crystal  system  functional  remark  result
α-cristobalite SiO2(101) surface with 4.9 single silanols/nm²  etch step (*O)2HfF2 + HF(g) + H2O(g) → (*O)HfF3 + *OH + H2O(g) (HF breaking the Hf-O back bond, with H2O as the proton's relay; once the site has reacted with 1 HF; Hf in place of the reacting Si atom; the site also has a dative bond to *OH), 1.63 nm² cell  rev-vdW-DF2//r2SCAN+rVV10  r2SCAN+rVV10 missed its lab check on barriers; a lower path may exist; the saddle may be that of another motion  activation barrier (from an intermediate) 0.56 eV; ΔETS vs. isolated reactants -0.97 eV; reverse energy barrier ΔE‡ relative to an intermediate 0.21 eV; ΔE_overall (maximum of later-state minus earlier-state energy, incl. desorption) 1.04 eV
Si(100)-(2×1) slab fully Cl-capped at the dimers, one Cl per dimer atom  etch step (*Si)2SiCl2 + Cl(g) → (*Si)SiCl3 + *Si• (Cl• breaking the Si-Si back bond; once the site has reacted with 1 Cl2), 1.18 nm² cell  HSE06-D3(BJ)//r2SCAN+rVV10 with a ωB97M-V cluster correction  r2SCAN+rVV10 missed its lab check on barriers; includes the strain of a crowded layer; semilocal DFT tends to lower or remove radicals' barriers; the path was followed in a higher electronic state; the saddle may be that of another motion  intrinsic barrier from the adsorbed state 0.01 eV; barrier height for the reverse reaction 2.46 eV
β-Si3N4(0001) with NH2 and NH coverages of 6.0 and 6.0 nm⁻²  etch step (*N)2(*NH)SiH + HF(g) → (*N)2SiHF···*NH2 (HF adding across the Si-N back bond (to *NH)), 1.50 nm² cell  HSE06-D3(BJ)//r2SCAN+rVV10 with a CCSD(T) cluster correction  r2SCAN+rVV10 missed its lab check on barriers; a higher saddle may lie on the way  ΔE‡ relative to the adsorbed reactants 1.30 eV; ΔETS vs. isolated reactants 0.62 eV; backward barrier 0.47 eV
Cl-passivated Si(001)-(2×1) with −1.5% biaxial in-plane strain  reaction Ge (second layer) + Si (top layer) → Ge (top layer) + Si (second layer) (direct exchange between the top two layers; the two bonded atoms swap places directly, with no adatom or vacancy to help), 2.29 nm² cell  HSE06-D3(BJ)//r2SCAN+rVV10  not checked against measurements  activation energy 3.68 eV; reverse activation barrier Ea(rev) 3.35 eV